Computed values

| Compound | Case | Method | Remark | ¹⁷O isotropic hfcc [MHz] | Principal ¹⁷O hyperfine coupling constant of smallest magnitude [MHz] | Principal ¹⁷O HFCC (middle in magnitude) [MHz] | Largest-magnitude principal value of the ¹⁷O hyperfine tensor [MHz] |
|---|---|---|---|---|---|---|---|
| amorphous InGaZnO4 | O atom (neighbours Zn at 1.97 Å (which has 3 O), Ga at 1.98 Å (5 O), Ga at 2.02 Å (5 O), In at 2.07 Å (5 O); 2.6 Å from the defect) at an O vacancy (charge +1; the missing O was bonded to 3 In and 1 Zn; nearest metals Zn at 1.8 Å, In at 2.2 Å, In at 2.4 Å, In at 2.5 Å and Zn at 3.0 Å) | HSE06 on r2SCAN geometries | not checked against measurements; a learned potential made the glass; this form is never the stable one in HSE06 | -49.9 | -42.2 | -42.3 | -65.2 |
| amorphous oxide with a metal composition of In:Ga:Zn = 2:3:1 | O atom (neighbours Zn at 1.98 Å (which has 4 O), In at 2.08 Å (4 O), Ga at 2.20 Å (4 O), In at 2.39 Å (6 O); 1.7 Å from the defect) at an O vacancy holding one H (charge 0; as H on metal; the missing O was bonded to 2 In and 2 Ga; nearest metals In at 1.7 Å, Zn at 1.8 Å, Ga at 2.2 Å, Ga at 3.2 Å and Ga at 3.6 Å) | LAK on r2SCAN geometries | not checked against measurements; a learned potential made the glass; it may ionize in a larger cell; this form is never the stable one in HSE06 | -55.4 | -38.6 | -39.0 | -88.7 |